DFT results

Within DD-r²SCAN, a Hf-site vacancy (V_Hf) in polar orthorhombic hafnium dioxide in Pca21 (N↑ − N↓ equivalent to 0 μB at q = -2 and 1 μB at q = -3, higher-lying local minimum at q = -3) (remark: a lower electronic state was found; one charge is never the lowest (negative U); such values missed their lab check) is found to have a Franck–Condon shift dFC in charge state -2, from the geometry of charge state -3 of 2.89 eV.